First-principles data

Task: estimate the hybrid DFT (HSE06) result for V_Si near the fully strained Si₀.₇₅Ge₀.₂₅/Si(001) heterointerface (within Si₀.₇₅Ge₀.₂₅, 3.4 Å from interface no. 1) (remark: one site in one model; a nearby site is lower; a lower state of another sort isn't counted; this method missed its lab check).
Answer: Fermi level position above the Si₀.₇₅Ge₀.₂₅ VBM where the stable charge state changes between 0 and -2 0.39 eV

Q: What does DFT (r2SCAN) give for N on Si's site with added H near the interface of SiO2 on Si0.75Ge0.25(001) strained to Si (within Si₀.₇₅Ge₀.₂₅, 2.4 Å from interface no. 1) (remark: one site in one model; includes a wider rearrangement of the stack; the same calculation in HSE06 missed its lab check)?
A: The Fermi level position above the Si₀.₇₅Ge₀.₂₅ VBM where the stable charge state changes between 0 and -1 is 0.50 eV.

Q: What does HISS give for a germanium vacancy near the interface of HfO₂/SiO₂ on Si₀.₇₅Ge₀.₂₅(001) coherently strained to Si (3.1 Å deep in Si₀.₇₅Ge₀.₂₅, measured from interface 4 (lower (001) face of Si₀.₇₅Ge₀.₂₅ against SiO₂), 2 Ge + 2 Si neighbours) (remark: one site in one model; one charge is only metastable; not converged with the cell's size; the same calculation in HSE06 missed its lab check)?
A: The Fermi level position above the Si₀.₇₅Ge₀.₂₅ VBM where the stable charge state changes between +2 and +1 is -0.22 eV.